First-principles data

formula, system, method, remark, result
Co6 cluster adsorbed on clean GaN(101̄0), most stable of the structures adsorbed flat, r2SCAN+rVV10, the flat form isn't level, minimum intra-cluster Co-Co bond length 2.16 Å; shortest bond length to surface N 1.89 Å; qB(cluster) 0.85 e; Hirshfeld net spin population N↑ − N↓ of the cluster 12.2 μ_B; cluster/support interaction energy with the isolated cluster kept at its adsorbed geometry (positive for attraction) 9.44 eV
a 2-atom Co cluster on bare RuO2(110), lowest flat-lying form, GGA-PBEsol, the slab's magnetism may be an artefact, minimum intra-cluster Co-Co bond length 2.41 Å; shortest bond length to surface O 1.90 Å; qB(cluster) 1.23 e; Hirshfeld net spin population N↑ − N↓ of the cluster 4.0 μ_B; cluster/support interaction energy with the isolated cluster kept at its adsorbed geometry (positive for attraction) 6.18 eV
Co5 cluster adsorbed on clean TiN(100), most stable structure that is 3D or stands on the surface, r2SCAN+rVV10, -, minimum intra-cluster Co-Co bond length 2.28 Å; shortest bond length to surface N 1.87 Å; qB(cluster) -0.23 e; Hirshfeld net spin population N↑ − N↓ of the cluster 9.4 μ_B; cluster/support interaction energy with the isolated cluster kept at its adsorbed geometry (positive for attraction) 7.34 eV
Co6 cluster adsorbed on clean TaC(100), most stable of the structures adsorbed flat, r2SCAN+rVV10, -, minimum intra-cluster Co-Co bond length 2.36 Å; shortest bond length to surface C 1.86 Å; qB(cluster) 0.19 e; Hirshfeld net spin population N↑ − N↓ of the cluster 11.0 μ_B; cluster/support interaction energy with the isolated cluster kept at its adsorbed geometry (positive for attraction) 13.24 eV
"a 2-atom Co cluster on bare cubic TaN(100), distorted", lowest flat-lying form, GGA-PBEsol, "a soft, vacancy-free slab, unlike the real crystal", minimum intra-cluster Co-Co bond length 2.32 Å; shortest bond length to surface N 1.77 Å; qB(cluster) -0.32 e; Hirshfeld net spin population N↑ − N↓ of the cluster 1.2 μ_B; cluster/support interaction energy with the isolated cluster kept at its adsorbed geometry (positive for attraction) 6.13 eV
5-atom Co cluster on the Ta(110) surface, most stable structure that is 3D or stands on the surface, r2SCAN+rVV10, -, minimum intra-cluster Co-Co bond length 2.31 Å; shortest bond length to surface Ta 2.44 Å; qB(cluster) -1.76 e; Hirshfeld net spin population N↑ − N↓ of the cluster 8.5 μ_B; cluster/support interaction energy with the isolated cluster kept at its adsorbed geometry (positive for attraction) 12.74 eV
6-atom Co cluster on the Ag(111) surface, most stable structure that is 3D or stands on the surface, r2SCAN+rVV10, -, minimum intra-cluster Co-Co bond length 2.15 Å; shortest bond length to surface Ag 2.60 Å; qB(cluster) 0.63 e; Hirshfeld net spin population N↑ − N↓ of the cluster 12.4 μ_B; cluster/support interaction energy with the isolated cluster kept at its adsorbed geometry (positive for attraction) 7.29 eV
a 6-atom Co cluster on bare NiAl(110), lowest heaped or upright form, r2SCAN+rVV10, -, minimum intra-cluster Co-Co bond length 2.26 Å; shortest bond length to surface Ni 2.33 Å; qB(cluster) -1.21 e; Hirshfeld net spin population N↑ − N↓ of the cluster 12.1 μ_B; cluster/support interaction energy with the isolated cluster kept at its adsorbed geometry (positive for attraction) 11.19 eV
"Co_3 cluster on Si(100)-(2×1) with F on both dimer atoms, one apiece", "most stable structure found, including reactions with the surface", r2SCAN+rVV10, "an atom lies within the surface; it reacts with the surface, and a lower structure may well be missing", minimum intra-cluster Co-Co bond length 2.35 Å; shortest bond length to surface Si 2.17 Å; Hirshfeld net spin population N↑ − N↓ of the cluster 2.8 μ_B; cluster/support interaction energy with the isolated cluster kept at its adsorbed geometry (positive for attraction) 7.43 eV
6-atom Co nanocluster on Ru(0001) with O occupying 25% of the hcp hollows in a (2×2) superstructure, most stable structure that is 3D or stands on the surface, r2SCAN+rVV10, the slab's magnetism may be an artefact, minimum intra-cluster Co-Co bond length 2.20 Å; shortest bond length to surface O 1.94 Å; qB(cluster) 1.39 e; Hirshfeld net spin population N↑ − N↓ of the cluster 12.2 μ_B; cluster/support interaction energy with the isolated cluster kept at its adsorbed geometry (positive for attraction) 11.06 eV
2-atom Co cluster on the Cu(100) surface, most stable of the structures adsorbed flat, r2SCAN+rVV10, -, minimum intra-cluster Co-Co bond length 2.43 Å; shortest bond length to surface Cu 2.37 Å; qB(cluster) 0.22 e; Hirshfeld net spin population N↑ − N↓ of the cluster 4.2 μ_B; cluster/support interaction energy with the isolated cluster kept at its adsorbed geometry (positive for attraction) 5.40 eV
Co2 cluster adsorbed on clean InP(110), "most stable structure found, including reactions with the surface", r2SCAN+rVV10, "an atom lies within the surface; it reacts with the surface, and a lower structure may well be missing", minimum intra-cluster Co-Co bond length 2.50 Å; shortest bond length to surface P 2.13 Å; qB(cluster) 0.34 e; Hirshfeld net spin population N↑ − N↓ of the cluster 1.9 μ_B; cluster/support interaction energy with the isolated cluster kept at its adsorbed geometry (positive for attraction) 5.71 eV
Co3 cluster adsorbed on monolayer MoSe₂, most stable of the structures adsorbed flat, r2SCAN+rVV10, the flat form isn't level, minimum intra-cluster Co-Co bond length 2.34 Å; shortest bond length to surface Se 2.24 Å; qB(cluster) 0.77 e; Hirshfeld net spin population N↑ − N↓ of the cluster 5.2 μ_B; cluster/support interaction energy with the isolated cluster kept at its adsorbed geometry (positive for attraction) 3.48 eV
supported Co_3 cluster on bare β-phase Si₃N₄(0001), most stable structure that is 3D or stands on the surface, r2SCAN+rVV10, "the surface is metastable, as it has a lower form", minimum intra-cluster Co-Co bond length 2.15 Å; shortest bond length to surface N 1.95 Å; qB(cluster) 1.04 e; Hirshfeld net spin population N↑ − N↓ of the cluster 7.0 μ_B; cluster/support interaction energy with the isolated cluster kept at its adsorbed geometry (positive for attraction) 6.38 eV
Co_4 supported on α-cristobalite SiO₂(101) with Si-CH₃ groups at a coverage of 4.9 nm⁻², most stable structure that is 3D or stands on the surface, r2SCAN+rVV10, -, minimum intra-cluster Co-Co bond length 2.19 Å; shortest bond length to surface H 1.84 Å; qB(cluster) 0.10 e; Hirshfeld net spin population N↑ − N↓ of the cluster 7.9 μ_B; cluster/support interaction energy with the isolated cluster kept at its adsorbed geometry (positive for attraction) 1.17 eV
a 4-atom Co cluster on Co(0001), lowest flat-lying form, RPBE, -, minimum intra-cluster Co-Co bond length 2.41 Å; shortest bond length to surface Co 2.34 Å; qB(cluster) 0.11 e; Hirshfeld net spin population N↑ − N↓ of the cluster 8.2 μ_B; cluster/support interaction energy with the isolated cluster kept at its adsorbed geometry (positive for attraction) 8.09 eV
supported Co_6 cluster on bare β-phase Mo₂N(001), most stable structure that is 3D or stands on the surface, GGA-PBEsol, the program warned about an electronic state, minimum intra-cluster Co-Co bond length 2.17 Å; shortest bond length to surface N 1.82 Å; qB(cluster) -0.35 e; Hirshfeld net spin population N↑ − N↓ of the cluster 7.9 μ_B; cluster/support interaction energy with the isolated cluster kept at its adsorbed geometry (positive for attraction) 12.99 eV
6-atom Co nanocluster on a single-layer 1T-HfS₂ nanosheet, most stable structure that is 3D or stands on the surface, r2SCAN+rVV10, -, minimum intra-cluster Co-Co bond length 2.38 Å; shortest bond length to surface S 2.09 Å; qB(cluster) 1.43 e; Hirshfeld net spin population N↑ − N↓ of the cluster 8.8 μ_B; cluster/support interaction energy with the isolated cluster kept at its adsorbed geometry (positive for attraction) 8.54 eV
Co6 cluster adsorbed on clean ZrN(100), most stable of the structures adsorbed flat, r2SCAN+rVV10, the flat form isn't level, minimum intra-cluster Co-Co bond length 2.25 Å; shortest bond length to surface N 1.87 Å; qB(cluster) -1.24 e; Hirshfeld net spin population N↑ − N↓ of the cluster 10.3 μ_B; cluster/support interaction energy with the isolated cluster kept at its adsorbed geometry (positive for attraction) 10.60 eV